Calculated properties

formula	case	method	remark	overall reaction energy per atom removed [eV]
α-AlF3(01-12) at its fivefold site	reaction Al* + 3 F* + N2H4(g) → Al vacancy + AlF3(N2H4)(g) at a top Al atom (originally bonded to 5 F), 1.92 nm² cell	rev-vdW-DF2//r2SCAN+rVV10	not checked against measurements	3.04